Simulation summary

Compound  Symmetry  Case  Theory  Remark  Result  lab value
triclinic Hf4TaSSe9  #1  neutral vacancy on the Hf sublattice (VHf) (site 2 of 4), 30 atoms per supercell, pure elements as reference  DFT (LDA)  doubtful: it includes the strain energy of another functional's geometry  ΔE_f 5.6 eV  -
tetragonal CaHfPd6  #123  substitutional Ba impurity at the Ca site (BaCa), 1-in-4 replacement  r²SCAN+SOC  doubtful: it includes the strain energy of another functional's geometry  ΔE_sub 1.0 eV  -
monoclinic TiInSn  #11  -  DFT (r2SCAN)  -  density of states within about 0.4 eV of the Fermi energy 0.533 states/eV per atom  -
orthorhombic Ti5NbRu6  #71  neutral Ti-on-Ru antisite (TiRu) (next to 1 Nb and 7 Ti), 24 atoms per supercell, pure elements as reference  hybrid DFT (HSE06)  doubtful: it includes the strain energy of another functional's geometry  ΔE_f 2.1 eV  -
hexagonal Zr4NiC3  #194  -  hybrid DFT (HSE06)  -  density of states within about 0.4 eV of the Fermi energy 0.233 states/eV per atom  -
monoclinic Ge3Sb2Se3Te3  #8  substitutional In impurity at the Ge site (InGe) (site 2 of 3), 1-in-9 replacement  OFR2  -  density of states within about 0.4 eV of the Fermi energy 0.318 states/eV per atom  -
orthorhombic SiC  #38  (010) surface, 12.6 Å slab  DFT-PBEsol  -  γ_surf 2.4 J/m^2  SiC (phase not stated): mean surface energy 2.8 J/m² (ceramic)
trigonal Li2TeCl6  #162  nanosheet, thickness of 2 layers  r²SCAN+D3(BJ)-ATM  -  ionization potential 7.5 eV  -